First-principles data

an O vacancy holding two H in amorphous In-Ga-Zn oxide (In:Ga:Zn = 4:2:3), mean over sites
functional: HISS + transition-state theory with r2SCAN prefactors
remark: a learned potential made the glass; not checked against measurements; in r2SCAN it would probably ionise first at some sites; leaves out hops that are too fast for the theory, which lowers the mean
log10 of the lowest-barrier hop's rate per second (charge 0, H moves among the metals, at 400 °C): 6.9